Calculated properties

DD-r²SCAN predicts that the boron-vacancy pair ($\mathrm{B_{Si}}$–$\mathrm{v_{C}}$) in 4H-silicon carbide (at the hexagonal C site and the quasi-cubic Si site, total magnetic moment 0 μB (charge +1) and 1 μB (charge 0), metastable state of charge +1) (remark: from an extrapolated curve; such barriers missed their lab check, and real ones can be far lower) has a classical electron-capture energy barrier from the crossing of the configuration-coordinate curves, initial charge +1 of 0.69 eV.

ωB97M-V//ωB97X-D3(BJ) gives gaseous SiS (name: silicon monosulfide) a S(3p) character of the hole left by vertical ionisation of 41 %, a Si(3p) character of the hole left by vertical ionisation of 28 %, a Si(3s) character of the hole left by vertical ionisation of 25 %, a proportion of the orbital vacated on vertical ionisation lying outside the occupied shells of the free atoms of 5 % and a r$_{rms}$ (ionized orbital, vertical ionization) of 1.8 Å.

transition-state theory on optB88-vdW//r²SCAN+rVV10 gives the reaction [C4H9N]H* + HfCp(NMe2)3 → [C4H9N]Hf(C5H5)(NMe2)2* + HNMe2 (HfCp(NMe2)3 = (cyclopentadienyl)tris(dimethylamido)hafnium) at a full inhibitor layer of butylamine (bound by BuNH2 + OH* → C4H10N* + H2O; 4.2 per nm²) on amorphous HfO$_{2}$ with 6.7 OH/nm² (1.19 nm² periodic slab, gas held at 10 Pa) (remark: not checked against measurements; a higher saddle may lie on the way; one patch of a glass that a learned potential made; with estimated vibrations) a log10 of the net rate per site in s⁻¹ at 150 °C, ignoring competing reactions of -30.8, a log10 of the net rate per site in s⁻¹ at 250 °C, ignoring competing reactions of -26.3 and a log10 of the net rate per site in s⁻¹ at 350 °C, ignoring competing reactions of -23.2.

ωB97M-V//ωB97X-D3(BJ) predicts that gaseous BBr2I (name: dibromoiodoborane) has a positive-ion energy change on relaxing from the neutral's geometry of -0.18 eV and an E(anion, optimized) − E(anion, neutral geometry) of -0.41 eV.

B2GP-PLYP-D3(BJ)//ωB97X-D3(BJ) predicts that the removal of OH from gaseous Ga(OH)$_{2}$ to leave Ga(OH) (remark: not checked against measurements) has a BDE(0 K) of 2.16 eV.

RPBE predicts that the Au adatom on Al-terminated fluorite AuAl2(111) (unreconstructed, termination with the lowest surface energy) (remark: not checked against measurements; this ideal face wouldn't be stable in equilibrium) has an effective formation energy at 300 °C relative to the stoichiometric bulk crystal of 0.15 eV.

r2SCAN predicts that a niobium-for-gallium substitution in monoclinic IGZO (P2/m, No. 10) (ordered cation distribution, stable (not metastable) configuration for each charge state) (remark: not checked against measurements) has a lowest diagonal component of the elastic dipole tensor in its principal axes, for charge state +2 and a Fermi level at the valence band edge (positive if it swells the crystal) of 6.8 eV, a P$_{2}$ (principal elastic dipole components ordered P$_{1}$ ≤ P$_{2}$ ≤ P$_{3}$, positive = expansive), q = +2, E$_{F}$ = E$_{VBM}$ of 9.2 eV and a P$_{1}$ in the +2 charge state for E$_{F}$ = E$_{v}$ (elastic dipole principal values ordered P$_{1}$ ≥ P$_{2}$ ≥ P$_{3}$, positive for dilatation of the crystal) of 20.6 eV.

r²SCAN+rVV10 gives one In atom on free-standing graphene with a divacancy whose 4 rim atoms are replaced by O (remark: not checked against measurements) a barrier to cross the sheet from its landing position of 2.83 eV.

HSE06 gives a carbon-for-oxygen substitution in beta-gallium(III) oxide (C2/m, No. 12) (lowest formation energy configuration for each q) (remark: not checked against measurements) a ΔV$_{rel}$ (q = -1, E$_{F}$ = E$_{V}$) of 6.1 Å3 and an Ω$_{rel}$ for q = -1 with E$_{F}$ at the conduction-band minimum of -1.3 Å3.

r²SCAN+rVV10 gives the reaction N2H4(g) → NH2* + NH2* (dissociative adsorption; NH2 goes to the N rest atom and NH2 to the Ga adatom) at an adatom and the nearest rest atom (bare Ga and bare N) on clean GaN(000-1)-2×2 with Ga adatoms (1.05 nm² cell) a bond distance of the new N-N bond in the product state of 1.48 Å and a N-Ga bond length of the newly formed bond in the product of 1.84 Å.

HSE06+D3(BJ)//r²SCAN+rVV10 gives adsorbed Co cluster of size n = 2 on Si(111) whose top Si atoms each carry one H (lowest-energy motif found, surface reactions not excluded) (remark: the same calculation in r2SCAN+rVV10 missed its lab check; it reacts with the surface, and a lower structure may well be missing) an average energy per atom needed to remove all atoms of the cluster from the surface to vacuum as free atoms of 1.90 eV.

RPBE//rev-vdW-DF2 gives the reaction cyclo[C(CH2CH3)(SiI3)CHCHCHCH]* → cyclo[C(CH2CH3)(SiI2)CHCHCHCH]* + I* on Si-terminated CoSi2(111) (remark: not checked against measurements) a reaction energy with each species adsorbed separately of -0.47 eV.

ωB97X-D3(BJ) gives gaseous RuF(CO)2⁻ (singlet, anion of: dicarbonylfluororuthenium) a distance between Ru and F of 1.973 Å, a center-to-ligand Ru-C separation of 1.778 Å, a C–Ru–C interatomic angle of 81 °, a smallest carbon–ruthenium–fluorine angle of 139 ° and a largest C–Ru–F bond angle of 140 °.

r2SCAN gives an O atom (bonded to 3 Ga; 3.53 Å from the defect) at an O vacancy holding one H (charge -1; as H on metal; the missing O was bonded to 1 In and 2 Ga; nearest metals Ga at 1.4 Å, In at 1.9 Å, Ga at 2.1 Å, In at 3.4 Å and Ga at 3.5 Å) in amorphous In-Ga-Zn oxide (In:Ga:Zn = 1:4:1) (remark: not checked against measurements; a learned potential made the glass; metals trap two of the electrons, and in HSE06 such forms are almost never as stable as charge +1; without the cell's charged background, about 0.2 eV higher per unit of positive charge; with the core hole its sign may differ) an initial-state chemical shift of the O 1s binding energy from its mean in the defect-free film of 0.05 eV and a ΔE$_{B}$(O 1s, initial state) with respect to the same site in the defect-free cell of -0.10 eV.

r²SCAN-D4//rev-vdW-DF2 gives the process 2 ZnCl$_{2}$(cr) → Zn$_{2}$Cl$_{4}$(g) (framework structure, space group Pna21, 4 formula units per primitive cell) (remark: the same calculation in rev-vdW-DF2 missed its lab check on differences between like compounds) a magnitude of the static lattice energy (vibrations neglected) of 204.1 kJ mol⁻¹ and a ΔH$_{sub}$(298 K) of 199.2 kJ mol⁻¹.

transition-state theory on rev-vdW-DF2//r²SCAN+rVV10 gives the reaction MoCl5 → MoCl4* + Cl* at a full inhibitor layer of acetic acid (bound by AcOH + OH* → C2H3O2* + H2O; 4.1 per nm²), less one molecule per cell, on amorphous TiO$_{2}$ with 4.1 OH/nm² (1.46 nm² periodic slab, gas held at 10 Pa) (remark: not checked against measurements; one patch of a glass that a learned potential made; with estimated vibrations) a log10 of the surface reaction rate constant relative to the adsorbed state, k in s⁻¹, T = 400 °C of 7.3.